First-principles data

- Sn2Ca5As6 (space group Pbam, orthorhombic): HSE06 E_f -0.96 eV/atom
- NbZrB4 (space group P6/mmm, hexagonal): r2SCAN E_f -0.92 eV/atom
- 10H-SiC (space group P3m1): r2SCAN E_f -0.30 eV/atom; vs lab value: SiC (phase not stated): formation enthalpy -15 kcal/mol (298 K)
- Sr2P2Se6 (space group P21/c, monoclinic): r2SCAN+rVV10 E_f -1.14 eV/atom
- Y3CoO6 (space group Cmc21): r2SCAN+U E_f -3.25 eV/atom
- HgGa4As4S (space group R3m): r2SCAN E_f -0.42 eV/atom
- Pd8LiSb2 (space group Immm, orthorhombic): r2SCAN E_f -0.39 eV/atom
- CdTbCsSe3 (space group Cmcm, orthorhombic): r2SCAN E_f -1.62 eV/atom
- In2PbK2O6 (space group Cmcm, orthorhombic): r2SCAN E_f -1.62 eV/atom
- spinel Rh2MgO4: r2SCAN+U E_f -1.58 eV/atom
- chalcopyrite silver gallium selenide: r2SCAN E_f -0.54 eV/atom; vs lab value: formation enthalpy -239.4 kJ/mol (298 K, EMF)
- dimolybdenum carbide (space group P-31m, trigonal): r2SCAN+rVV10 E_f -0.13 eV/atom; vs lab value: Mo2C (phase not stated): formation enthalpy -11 kcal/mol (298 K, combustion calorimetry)
- ordered ScSe0.75S0.25 (space group Pm-3m, cubic): r2SCAN E_f -1.86 eV/atom
- In2RbAs2 (space group C2/m, monoclinic): r2SCAN+rVV10 E_f -0.42 eV/atom
- PdFeSr2O6 (space group C2/m, monoclinic): r2SCAN+U E_f -1.94 eV/atom
- Nd4SbTe3 (space group I4/mmm, tetragonal): r2SCAN E_f -1.65 eV/atom
- Ag2KSbSe4 (space group Ama2, orthorhombic): r2SCAN+rVV10 E_f -0.36 eV/atom
- aluminum monosulfide (space group R3m, rhombohedral): r2SCAN+rVV10 E_f -1.01 eV/atom
- antifluorite potassium telluride: r2SCAN+rVV10 E_f -1.21 eV/atom
- Nb5Sr3O15 (space group C2/m, monoclinic): r2SCAN E_f -3.10 eV/atom
- InCs2Br5 (space group Pnma, orthorhombic): r2SCAN+rVV10 E_f -1.59 eV/atom
- ThCo2Ga3 (space group P6/mmm): r2SCAN E_f -0.39 eV/atom
- Bi2ZnRa (space group I4/mmm, tetragonal): r2SCAN+rVV10 E_f -0.55 eV/atom
- WC-type zirconium monotelluride: r2SCAN+rVV10 E_f -1.07 eV/atom
- YCo9Si4 (space group I4/mcm): r2SCAN E_f -0.40 eV/atom
- Ag2CdSiSe4 (space group Pmn21): HSE06+D3 E_f -0.42 eV/atom
- NiSn (space group P63/mmc): r2SCAN E_f -0.21 eV/atom; vs lab value: NiSn (phase not stated): formation enthalpy -62.7 kJ/mol, or -0.325 eV/atom (298 K)
- Y6CN2 (space group C2/m): r2SCAN E_f -0.97 eV/atom
- MoHfSi (space group Pnma, orthorhombic): vdW-DF-cx E_f -0.72 eV/atom
- Zn2HfO4 (space group P4122): r2SCAN0 E_f -2.57 eV/atom
- TlKCl4 (space group I41/a, tetragonal): r2SCAN+rVV10 E_f -1.42 eV/atom
- Al9Ca5 (space group R-3m, rhombohedral): r2SCAN E_f -0.34 eV/atom